Computed values

Compound, Symmetry, System, Theory, Remark, Result
diamond cubic Si, Fd-3m, "Au on Si's site next to interstitial H, charge 0, spin 1, about Cs symmetry, nucleus: H with 1 Si at 1.69 Å and 1 Au at 1.71 Å, part of the defect, 1.71 Å from the atom with the most spin", DD-PBE0 on HSE06 geometries, the ground state is unsure, ¹H Fermi contact coupling -10.3 MHz; T(¹H) (A∥ = A_iso + 2T) 1.26 MHz; ∫(ρ↑ − ρ↓) dV over the atom's Voronoi cell 0.049 electrons
splitting of In(OH)F(H2O)-OIn(OH)2(H2O) (In2O3 model cluster) at the In–O bond by H2O2 (its O–O bond remaining unbroken) under aqueous conditions, -, "+3 explicit H₂O, c(etchant) = 1 mol/L, metal first coordinates the entering group, alternative to the most favorable path found", PBE0-D3(BJ)/SMD//B3LYP-D4, "this method missed its lab check; the metal has fewer neighbors than in many solids, so may react far more easily than its film; the metal may hold too few waters; ωB97M-V's barriers on metals are below measured ones; forms with a further bridge, which can be much lower, were left out", largest free energy barrier at 25 °C measured from the reactants or any preceding minimum 44.3 kJ/mol
silyl-transfer reaction Ti(CH3)Cl3 + Si2H6 → Ti(SiH3)(CH3)Cl2 + SiH3Cl in the gas phase, -, -, CCSD(T)//ωB97X-D3(BJ), not checked against measurements, 298 K reaction enthalpy 99.0 kJ/mol
(0001) face of beta-Si3N4 carrying 6.0 NH2 sites and 6.0 NH sites per nm², -, "band of the symmetric N-H stretch of weakly hydrogen-bonded NH2 bonded to Si (3 modes per cell) at the reacting site after the step N-H* + SiMe3(NMe2) → N-SiMe2(NMe2)* + CH4, in-plane cell area of 1.5 nm²", r2SCAN+rVV10, not checked against measurements; the product may have lower forms, per-cell infrared absorption intensity for light polarized normal to the surface 32 km/mol
ZrOBr2 → ZrBr2 + O (gas phase), -, -, B2GP-PLYP-D3(BJ)//ωB97X-D3(BJ), not checked against measurements, "bond strength (BDE, 0 K) 7.72 eV"
interstitial H in amorphous Ga-Zn oxide (Ga:Zn = 2:1), -, 168-atom sample no. 8, HISS + transition-state theory with r2SCAN prefactors, "a learned potential made the glass; the activation energy is too high, to judge by measurements", "log D (base 10, D in cm²/s) for the +1 charge state at 100 °C -20.5; log D (base 10, D in cm²/s) for the +1 charge state at 200 °C -16.3; log D (base 10, D in cm²/s) for the +1 charge state at 300 °C -13.6; log D (base 10, D in cm²/s) for the +1 charge state at 400 °C -11.8"
orthorhombic nickel monosilicide (NiSi), Pnma, "structure type MnP, b < a < c, shear plane (101), shear direction [010], all other σij = 0", r2SCAN meta-GGA, -, strain normal to the shear plane at 1.4% shear strain 0.0 %; strain normal to the shear plane at 3.5% shear strain 0.2 %; strain normal to the shear plane at 7% shear strain 0.8 %; strain normal to the shear plane at 8.8% shear strain 1.1 %; strain normal to the shear plane at 10.5% shear strain 1.5 %; strain normal to the shear plane at 11.4% shear strain 1.8 %
m-zirconium oxide, -, "substitutional Mo impurity at the Zr site (Mo_Zr), net charge +2 e", r2SCAN meta-GGA, -, QTAIM charge of a single O atom 1.8 Å away from the defect centre -1.09 e; QTAIM charge of a single O atom 1.9 Å away from the defect centre -1.11 e; 3-atom average of the O net atomic charge (Bader) at 2.0 Å from the defect center -1.21 e; QTAIM charge of a single O atom 2.2 Å away from the defect centre -1.28 e; QTAIM charge of a single O atom 2.3 Å away from the defect centre -1.31 e; QTAIM charge of a single Zr atom 3.4 Å away from the defect centre 2.67 e
the reactant complex of the gas-phase reaction HfI4 + cyclo[OSiH2OSiH2OSiH2] → Hf(OSiH2OSiH2OSiH2I)I3, -, singlet; second reactant: a molecular model of a siloxane ring of three Si; surface modeled: silica, ωB97X-D3(BJ), -, Hf-I bond length (bond that breaks during the reaction) 2.69 Å; Mayer bond order of the Hf–I bond broken in the reaction 1.10; Si-O bond length (bond that breaks during the reaction) 1.70 Å; Mayer bond order of the Si–O bond broken in the reaction 0.86; Hf-O bond distance (bond that forms during the reaction) 2.32 Å; Mayer bond order for the hafnium–oxygen bond established in the course of the reaction 0.29
adsorbed cyclo-CH2CH2CH2CH2CH2CH2CH2CH2 on the (111) surface of copper, -, -, r2SCAN+rVV10//rev-vdW-DF2, the same calculation in rev-vdW-DF2 missed its lab check, "surface binding energy of the adsorbate, Eb (negative if bound) -0.79 eV; formation energy relative to CH4(g) and H2(g) 5.39 eV"
monolayer WS2 on monolayer MoS2 in the antiparallel AbA BaB configuration, -, "sites lettered from the bottom, anions in capitals, strained to a common lattice, doped by two symmetric gates, carriers at 300 K, atoms held fixed, steps are vacuum above minus below, each extrapolated to the plane midway between the outermost atoms", rev-vdW-DF2, the same calculation in r2SCAN+rVV10 missed its lab check, out-of-plane potential step at electron sheet concentration ns = 3×10¹³ cm⁻² 161.4 mV
InGaZnO4 with an amorphous structure, -, "In atom (bonded to 5 O; 2.12 Å from the defect) at an O vacancy holding one H (charge +1; as H on metal; the missing O was bonded to 3 In and 1 Ga; nearest metals In at 1.9 Å, In at 2.1 Å, Ga at 2.4 Å, In at 2.4 Å and Ga at 3.3 Å)", r2SCAN meta-GGA, "such values missed their lab check, which had only other elements; a learned potential made the glass; includes a lasting rearrangement of the glass; the sign means little, as η is near 1", nuclear quadrupole interaction constant C_Q(¹¹⁵In) 174 MHz; asymmetry ηQ of the quadrupole coupling tensor 0.96
a-SiOCN containing 11 at.% H (Si40O40N18C10H14 cell), -, "reaction Si-N + H2O → Si-OH + H-N of one molecule with one Si-N bond, for one 1.75 Å Si–N linkage singled out for a low-lying reaction product, its attacked Si joined to 2 O and 2 N and its outgoing N bridging 3 Si at 125° and 126° to the linkage", rev-vdW-DF2 on r2SCAN+rVV10 geometries, "barely checked against measurements; the glass is a bond-switching model; probably about 0.2 eV too low, to judge by coupled cluster on molecules", transition-state energy relative to the gas-phase molecule and pristine glass 1.07 eV; barrier to reaction from the molecule's energetically most favourable state beside the bond 1.72 eV
bare (111)-oriented iridium surface, -, "C atom (bonded to 2 H and 2 C; one of 2 alike) of intact adsorbed (1,3-cyclohexadiene)(methylcyclopentadienyl)iridium, surface coverage 0.98 nm⁻²", PBEsol ΔSCF on r2SCAN+rVV10 geometries, "not checked against measurements; partly dissociated, with a bond stretched by over 18%; the hole is probably overscreened in this small cell; a charge-transfer final state, so the main line may lie higher", "core-level C 1s binding-energy shift (relative to C bonded to 2 H and 2 C in gaseous Ir(MeCp)(chd), after adding the adsorbate-free surface's work function) 1.16 eV"
Pt(111) with subsurface interstitial H, -, "H coverage 14.8 atoms/nm² (7 per cell), most weakly bound atom at its most stable site 2.15–4.3 Å below the surface, the rest staying adsorbed", rev-vdW-DF2, -, "smallest of the three hydrogen vibration frequencies in the rigid-lattice approximation 923 cm⁻¹; H local vibrational mode (LVM) frequency, middle of three, host frozen 944 cm⁻¹; H vibrational frequency (highest of three modes, frozen lattice) 958 cm⁻¹"
amorphous indium zinc oxide (1:5 In:Zn) with one O replaced by N, -, -, HSE06 (relaxed in HSE06), "a learned potential made the glass; not checked against measurements, and a related check on crystals missed", "σ[ε(+1/-1)], site-to-site 0.20 eV; σ[ε(+1/0)], site-to-site 0.32 eV; σ[ε(0/-1)], site-to-site 0.14 eV; site-to-site standard deviation of the charge transition level ε(+1/-1) relative to the VBM 0.22 eV; site-to-site standard deviation of the charge transition level ε(+1/0) relative to the VBM 0.34 eV; site-to-site standard deviation of the charge transition level ε(0/-1) relative to the VBM 0.16 eV"
a bilayer of WSSe (Se-W-S from the bottom) on WSSe (S-W-Se from the bottom) in AbA BaB stacking, -, "sites lettered from the bottom, anions in capitals", rev-vdW-DF2 with spin-orbit coupling, not checked against measurements, "valence band maximum at the K point with respect to the top-surface vacuum level -5.798 eV; layer-projected weight of the valence band maximum (VBM) on layer 1 from the bottom 50 %; layer-projected weight of the valence band maximum (VBM) on layer 2 from the bottom 50 %; EC − E_vac,top at 0.55 of the Γ→K path -4.531 eV; CBM weight on layer 1 from the bottom 50 %; CBM weight on layer 2 from the bottom 50 %"
"Be–Ni pair (neutral atoms, isolated)", -, "unrestricted formalism, lowest electronic state obtained", scalar-relativistic MP2, unlike r2SCAN's, net unpaired electron count at an internuclear distance of 0.25 Å 0.00; net unpaired electron count at an internuclear distance of 0.3 Å 0.00; net unpaired electron count at an internuclear distance of 0.35 Å 0.00; net unpaired electron count at an internuclear distance of 0.4 Å 0.00; net unpaired electron count at an internuclear distance of 0.45 Å 0.00; net unpaired electron count at an internuclear distance of 0.5 Å 0.00
In2O3 with an amorphous structure, -, "O atom (bonded to 3 In; 2.44 Å from the defect) at interstitial H (charge -1; as H on metal; nearest metals In at 1.9 Å, In at 1.9 Å, In at 2.6 Å, In at 2.6 Å and In at 3.8 Å)", r2SCAN meta-GGA, such values missed their lab check; a learned potential made the glass; usually not the lowest form at this charge, C_Q(¹⁷O) 6.02 MHz; asymmetry ηQ of the quadrupole coupling tensor 0.26
tetragonal copper dialuminide (CuAl2), I4/mcm, "isolated [001] wire in vacuum, 1.72 nm in diameter,, modeled as a periodic Al52Cu26 cell of 78 atoms", PBEsol on rescaled r2SCAN geometries, this method missed its lab check on elements' work functions, work function Φ 4.43 eV
tungsten segregated at the Mo(110)∥N-terminated wz-AlN(000-1) coincidence interface, -, "most open Mo site, solute density 1/0.84 nm⁻², coincidence cell 6:5, twist 19.5°, ε(AlN) = 1.4%, -0.6%", r2SCAN meta-GGA, "not checked against measurements; an idealized interface, with no sites tried inside the AlN", "solute segregation energy, referenced to a substitutional site in bulk Mo (negative values favour segregation) 0.01 eV"
Cl substituting for Si at the coincidence interface of Si-terminated CoSi2(111) with bcc Ta(110), -, "one solute atom per 1.22 nm², with Ta strained 0.5% and -1.5% to fit a 5:8 surface-cell match at 24.7° rotation", r2SCAN meta-GGA, "not checked against measurements; an idealized interface, with no sites tried inside the Ta", energy of the solute at its most stable segregation site minus that on a substitutional site in bulk CoSi2 -0.99 eV
surface-hydroxylated (0001) α-Al2O3 (areal density of bridging OH = 15.3 nm⁻²), -, "N atom (in a molecule with no bond to the surface; bonded to 2 H and C; accepting an H bond from O) of intact adsorbed aniline, surface coverage 0.73 nm⁻²", r2SCAN ΔSCF on r2SCAN+rVV10 geometries, not checked against measurements, N 1s core-electron binding energy shift ΔCEBE relative to N with 2 H and C as bonded neighbours in aniline vapour -0.51 eV; initial-state part of the N 1s shift (relative to N bonded to 2 H and C in gaseous aniline) 0.34 eV; final-state (screening) part of the N 1s shift (relative to N bonded to 2 H and C in gaseous aniline) -0.85 eV
MoPt2-type WPt2, -, "structure optimized with r2SCAN, axes chosen so that c > b > a", r2SCAN + SOC, -, ⟨vF⟩ 6.28 ×10⁵ m/s